DFT results

formula  case  functional  remark  result
m-HfO2(001), clean surface  etch step *HfCl + HCl(g) → *HfCl-Cl + H (on 1 O), where Cl is shared with Hf (HCl splitting its H-Cl bond; once the site has reacted with 1 HCl), 1.06 nm² surface cell  ωB97M-V//r²SCAN+rVV10  not checked against measurements; other bonds change too; the surface is metastable, as it has a lower form  E(lowest product found) − E(separated reactants) for the same dissociation (product bonding may differ from the equation) -1.57 eV
a shorted capacitor of wurtzite Al0.67Sc0.33N (0001) between Ti-ended TiN(111) electrodes  8 cation planes thick, ordered alloy with zigzag chains of the rarer cation, rock-salt TiN strained to fit the film, abrupt single-domain model, with Ta in place of the metal of the electrode's first plane at its top interface, polarized away from the top interface, at the interface that the polarization points away from  r²SCAN+rVV10  not checked against measurements; the electrode is strained by up to 5.6%; an electrode reconstructed  interfacial Sc–Ta contact density (Sc in the film, Ta in the electrode) 14.5 per nm²; minimum distance between Sc in the film and Ta in the electrode 2.77 angstrom; mean contact distance d(Sc_film–Ta_electrode) 3.25 angstrom